[r2SCAN-D4//ωB97X-D3(BJ)] the gas-phase reaction Ru(C2H5)Cp(CO) + Si(OH)3(Si(OH)3) → Ru(Si(OH)3)2(C2H5)Cp(CO), second reactant: a molecular model of an oxygen vacancy, which is an Si-Si bond; surface modeled: silica (remark: not checked against measurements): Δ_rH(298 K) = -161.5 kJ/mol
[r2SCAN-D4//ωB97X-D3(BJ)] gas-phase reaction Hf(MeCp)2(CH3)2 + HOSiH2OSiH2OH → Hf(OSiH2OSiH2OH)(MeCp)2(CH3) + CH4, second reactant: a molecular model of a pair of neighbouring silanols; surface modeled: silica (remark: not checked against measurements): Δ_rH(298 K) = -213.1 kJ/mol
[rev-vdW-DF2//PBE0-D3(BJ)] the gas-phase reaction SiCl3OCH(CH3)2 → SiCl3OC(CH3)2 + H (remark: not checked against measurements): Δ_rH(298 K) = 391.1 kJ/mol
[r2SCAN-D4//PBE0-D3(BJ)] gas-phase reaction BiCl3 + NH3 → BiCl2(NH2) + HCl (remark: not checked against measurements): ΔH_rxn at 298 K = 82.4 kJ/mol
[ωB97M-V//ωB97X-D3(BJ)] gas-phase ligand exchange RhCp(CO)2 + AlH3 → RhH(CO)2 + AlH2Cp (remark: not checked against measurements): Δ_rH(298 K) = 88.0 kJ/mol, Gibbs free energy change for the reaction at 100 °C and 1 bar = 71.4 kJ/mol, Gibbs free energy change for the reaction at 200 °C and 1 bar = 66.8 kJ/mol, Gibbs free energy change for the reaction at 300 °C and 1 bar = 62.2 kJ/mol, Gibbs free energy change for the reaction at 400 °C and 1 bar = 57.6 kJ/mol
[CCSD(T)//PBE0-D3(BJ)] the gas-phase reaction Ir(MeCp)(cod) + NH3 → Ir(NH2)(cod) + MeCpH, cod: 1,5-cyclooctadiene (remark: not checked against measurements; a species has a lower, rearranged form): ΔH_rxn at 298 K = 229.8 kJ/mol
[CCSD(T)//PBE0-D3(BJ)] gas-phase reaction Ir(hfac)(CO)2 → Ir(CO)2 + hfac, hfac: hexafluoroacetylacetonate (remark: not checked against measurements; spin-orbit coupling is treated only roughly): Δ_rH(298 K) = 456.2 kJ/mol
[CCSD(T)//PBE0-D3(BJ)] the gas-phase reaction Si3H8 + H2O → SiH(SiH3)2(OH) + H2: ΔH_rxn at 298 K = -55.8 kJ/mol
[CCSD(T)//ωB97X-D3(BJ)] the gas-phase reaction SiCl(CH3)3 + cyclo[NHSiH2NHSiH2] → Si(CH3)3(cyclo[NSiH2NHSiH2]) + HCl, second reactant: a molecular model of a silazane ring of two Si; surface modeled: silicon nitride (remark: not checked against measurements; a structure keeps a stray imaginary mode): Δ_rH(298 K) = 23.2 kJ/mol
[rev-vdW-DF2//PBE0-D3(BJ)] gas-phase reaction Al(CH2CHCH2)(C2H5)2 → AlH(CH2CHCH2)(C2H5) + C2H4 (remark: the same calculation in ωB97M-V missed its lab check): Δ_rH(298 K) = 111.0 kJ/mol
[PBE0-D3(BJ)] gas-phase reaction Ti(OEt)4 + H2 → TiH(OEt)3 + EtOH (remark: not checked against measurements): ΔH_rxn at 298 K = 135.0 kJ/mol, entropy of reaction, ΔS_rxn (T = 298 K, P = 1 bar) = 50 J/(mol K)
[PBE0-D3(BJ)] gas-phase reaction SiH2(NMe2)2 + H2O → SiH(NMe2)2(OH) + H2: ΔH_rxn at 298 K = -95.1 kJ/mol, entropy of reaction, ΔS_rxn (T = 298 K, P = 1 bar) = -28 J/(mol K)
[CCSD(T)//PBE0-D3(BJ)] gas-phase reaction GeH3Cl → GeH2 + HCl (remark: not checked against measurements): ΔH_rxn at 298 K = 208.7 kJ/mol
[ωB97M-V//ωB97X-D3(BJ)] addition channel of the gas-phase MoO2Br2 + HCHO reaction leading to Mo(HCOO)(OH)Br2 (remark: not checked against measurements): Δ_rH(298 K) = -71.5 kJ/mol, Gibbs free energy change for the reaction at 100 °C and 1 bar = -17.9 kJ/mol, Gibbs free energy change for the reaction at 200 °C and 1 bar = -3.2 kJ/mol, Gibbs free energy change for the reaction at 300 °C and 1 bar = 11.4 kJ/mol, Gibbs free energy change for the reaction at 400 °C and 1 bar = 25.8 kJ/mol
[r2SCAN-D4//ωB97X-D3(BJ)] metathesis reaction TiBr4 + Si2H6 → TiHBr3 + SiH3SiH2Br in the gas phase (remark: not checked against measurements): Δ_rH(298 K) = 103.9 kJ/mol
[PBE0-D3(BJ)//ωB97X-D3(BJ)] gas-phase reaction MoO2Br2 + Si(OH)2(OSiH3)2 → MoO(OSi(OH)(OSiH3)2)(OH)Br2, second reactant: a molecular model of a geminal silanol; surface modeled: silica (remark: not checked against measurements): Δ_rH(298 K) = -33.5 kJ/mol
[ωB97M(2)//PBE0-D3(BJ)] the gas-phase reaction InH2(NEt2) → InH3 + EtN=CHMe (remark: not checked against measurements): ΔH_rxn at 298 K = 94.0 kJ/mol
[CCSD(T)//ωB97X-D3(BJ)] gas-phase reaction Ga(CH3)3 + N2H4 → Ga(NH2NH)(CH3)2 + CH4: Δ_rH(298 K) = -69.0 kJ/mol
[PW6B95-D3(BJ)//ωB97X-D3(BJ)] the gas-phase abstraction Al(CH3CH(CH3)O)(CH3)2 + OH → Al(CH3CH(CH2)O)(CH3)2 + H2O: Δ_rH(298 K) = -61.1 kJ/mol
[r2SCAN-D4//ωB97X-D3(BJ)] gas-phase reaction Ru(C2H5)Cp(CO) + C6H5OH → RuH(OC6H5)(C2H5)Cp(CO), second reactant: a molecular model of a phenolic hydroxyl; surface modeled: an oxidised carbon mask, or a resist (remark: not checked against measurements; a species has a lower, rearranged form): Δ_rH(298 K) = 10.4 kJ/mol
[r2SCAN-D4//ωB97X-D3(BJ)] metathesis reaction SiBr4 + Al(CH3)2Cl → SiBr3Cl + Al(CH3)2Br in the gas phase (remark: not checked against measurements): Δ_rH(298 K) = -4.8 kJ/mol
[r2SCAN-D4//ωB97X-D3(BJ)] gas-phase protolysis ScCp3 + HI → ScCp2I + CpH (remark: the same calculation in ωB97M-V missed its lab check on transition metals' reaction enthalpies): Δ_rH(298 K) = -91.8 kJ/mol
[PBE0-D3(BJ)//ωB97X-D3(BJ)] gas-phase protolysis RuCp2 + HCOOH → Ru(HCOO)Cp + CpH (remark: the same calculation in ωB97M-V missed its lab check on transition metals' reaction enthalpies): Δ_rH(298 K) = 204.1 kJ/mol
[ωB97M-V//ωB97X-D3(BJ)] gas-phase reaction MoO2Br2 + Si(CH3)(OSiH3)3 → MoO(OSi(OSiH3)3)(CH3)Br2, second reactant: a molecular model of a methyl; surface modeled: a low-k organosilicate (remark: not checked against measurements): Δ_rH(298 K) = -37.8 kJ/mol, Gibbs free energy change for the reaction at 100 °C and 1 bar = 35.8 kJ/mol, Gibbs free energy change for the reaction at 200 °C and 1 bar = 56.1 kJ/mol, Gibbs free energy change for the reaction at 300 °C and 1 bar = 76.3 kJ/mol, Gibbs free energy change for the reaction at 400 °C and 1 bar = 96.3 kJ/mol